First-principles data

Task: estimate the spin-polarised G0W0@r2SCAN (with r2SCAN+U's spin-orbit coupling added) result for monoclinic NiTeO4 in #14 (start: r²SCAN).
Answer: r2SCAN+G0W0 band gap with SOC 2.22 eV, CBM spin splitting (G0W0+SOC, r²SCAN starting point) 0.00 eV and energy of the lowest unoccupied d level above the conduction band minimum (G0W0 on r2SCAN, with SOC) 1.65 eV